First-principles data

According to r2SCAN+rVV10, orthorhombic C₁₂H₈Cl₂CoN₄ (Fdd2, #43) has a nearest neighbours (C–H) of 1.08 Å, a nearest neighbours (C–N) of 1.16 Å, a nearest neighbours (C–C) of 1.38 Å, a nearest neighbours (Co–N) of 2.10 Å and a nearest neighbours (Co–Cl) of 2.43 Å.
According to r2SCAN, cubic Mg₂CuAu (Fm-3m, #225) has an interband ε2 (3 eV) of 4.0 and an interband ε2 (5 eV) of 3.2.